Simulation summary

DFT-PBEsol predicts that a sheet of TaMoTeSe₃ has an average nearest-neighbor distance of 2.571 angstrom, a z_max − z_min of the atomic positions of 3.544 angstrom, an a of 3.401 angstrom, a b of 5.903 angstrom, a mean Te–neighbor distance (3 nearest neighbors) of 2.730 angstrom and a mean Se–neighbor distance (3 nearest neighbors) of 2.555 angstrom.
DFT-PBE predicts that the (001) surface of B20 MnSi [P213] (9.1 Å film) has an average nearest-neighbor distance of 2.333 angstrom, a height difference between the highest and lowest nuclei in the film of 7.632 angstrom and a shortest nearest-neighbor distance of 2.293 angstrom.
DFT-PBEsol predicts that the (11-20) facet of trigonal Pd₂AuSn₂ [#156] (8.9 Å slab) has an average nearest-neighbor distance of 2.679 angstrom, a height difference between the highest and lowest nuclei in the film of 6.987 angstrom and a shortest nearest-neighbor distance of 2.572 angstrom.
DFT-PBE predicts that the (100) surface of Fe2Co5 [C2/m] (11.8 Å film) has an average nearest-neighbor distance of 2.435 angstrom, a height difference between the highest and lowest nuclei in the film of 10.87 angstrom and a shortest nearest-neighbor distance of 2.365 angstrom.